When Mn2Al2SiGe (space group Imma) is calculated with PBEsol, the energy of mixing from MnAlGe and MnAlSi in the P4/nmm structure is 1.076 meV/atom, the Poisson's ratio (Hill average) is 0.292, the longitudinal speed of sound in a polycrystal is 6.741 km/s, the transverse speed of sound in a polycrystal is 3.656 km/s and the elastic Debye temperature is 504.0 K.